DFT results

compound  space group  system  method  remark  result
H/GaN(0001), with the reaction site excluded from the H coverage  -  reaction NH3(g) + CH3* → NH2* + CH4(g) (exchange with a surface group; the molecule's H atom bonds to the surface group's C atom, and the rest of the molecule stays on the surface) at a surface In atom next to Ga, H on three top atoms in four, a neighbouring Ga bears H, 1.05 nm² cell  transition-state theory on r2SCAN+rVV10  not checked against measurements  common logarithm of the barrier-crossing frequency per free site, in s⁻¹, from the gas at 1 Torr and 700 °C 4.1; common logarithm of the barrier-crossing frequency per free site, in s⁻¹, from the gas at 1 Torr and 900 °C 3.8; common logarithm of the barrier-crossing frequency per free site, in s⁻¹, from the gas at 1 Torr and 1100 °C 3.5; log10 of the rate coefficient in s⁻¹ for crossing the barrier out of the adsorbed state at 700 °C 6.1; log10 of the rate coefficient in s⁻¹ for crossing the barrier out of the adsorbed state at 900 °C 7.2; log10 of the rate coefficient in s⁻¹ for crossing the barrier out of the adsorbed state at 1100 °C 8.1
the gas-phase reaction S(OMe)2 → SH(OMe) + HCHO  -  -  CCSD(T)//PBE0-D3(BJ)  not checked against measurements  reaction enthalpy change, ΔH_rxn (298 K) 35.0 kJ/mol
Cu  Fm-3m  decohesion at a (111) layer of calcium atoms substituting for copper, 4.52 Ca per nm² or 1 per 4 primitive cells of the plane, neutral cell, cut between atomic planes 2.06 Å apart  RPBE on rescaled r2SCAN geometries  not checked against measurements  change in the work of rigid separation from the pure host value, per calcium atom -0.65 eV; peak cohesive stress in unrelaxed cleavage, approximated by the stress at r2SCAN's peak-stress opening 13.3 GPa; relative change in maximum cleavage stress with respect to the pristine crystal, estimated at the separation where the r²SCAN traction peaks -23.5 %
InGaZnO4 in the amorphous state  -  O atom (bonded to 2 Ga and 1 Zn at 1.85 to 2.00 Å), defect-free, quenched sample 6  LAK on r2SCAN geometries  such values missed their lab check; a learned potential made the glass  ¹⁷O quadrupole coupling constant (C_Q) 4.49 MHz
cyclic CH2CH2CHCHCH adsorbed on the Mo(111) surface  -  -  rev-vdW-DF2  -  net charge of the adsorbed species by Bader analysis -0.94 e; ΔΦ (after minus before adsorption) at one adsorbate per 1.2 nm² -0.47 eV; wavenumber of the stiffest harmonic adsorbate mode 3037 cm⁻¹
aqueous cleavage of the Si-N bond of Si(NH2)2-NH in the ring Si(NH2)2NH(SiH2NH) (a cluster model of silicon nitride) by F⁻  -  3 further explicit waters, etchant at 1 mol/L, associative path  ωB97M-V/SMD//B3LYP-D4  this method missed its lab check  G_rel of the reactant complex (RC) at 25 °C, with the infinitely separated reactants set to zero 34.0 kJ/mol; G_rel of the 1st TS (forming Si–F bond, 25 °C, zero at separated reactants) 54.7 kJ/mol; free-energy difference at 25 °C (first intermediate, an adduct, minus separated reactants) 22.7 kJ/mol; Gibbs free energy change from the isolated reactants to the second transition state (hydrogen transfer) at 25 °C 31.9 kJ/mol; Gibbs free energy of the second intermediate (adduct) relative to the separated reactants at 25 °C 21.8 kJ/mol; ΔGPC relative to isolated reactants (T = 25 °C) -59.5 kJ/mol
non-crystalline In–Ga–Zn oxide with [In]:[Ga]:[Zn] = 3:1:2  -  O atom (bonded to 2 In and 2 Zn; 3.28 Å from the defect) at interstitial H (charge +1; as a hydroxyl; nearest metals In at 2.6 Å, In at 2.7 Å, In at 2.7 Å, Zn at 2.9 Å and Ga at 3.0 Å)  r²SCAN  such values missed their lab check; a learned potential made the glass; the structure isn't a minimum in HSE06; the sign means little, as η is near 1  ¹⁷O quadrupole coupling constant (C_Q) -1.55 MHz; quadrupolar asymmetry parameter ηQ 0.90
organosilicate glass (SiCOH) with two methyl groups to three Si (modelled as Si27C18O45H54)  -  one HCl molecule, at one cell's bottleneck, centred 1.39 Å from the nearest atom of the undisturbed glass, closest contact H to O 1.99 Å  r2SCAN on r2SCAN+rVV10 geometries  not checked against measurements; the glass is a bond-switching model  percolation barrier for permeation through the glass, measured from the free gas 0.70 eV; diffusion activation energy ED (maximum along the most favourable pathway through the glass, measured from the most stable site) 0.88 eV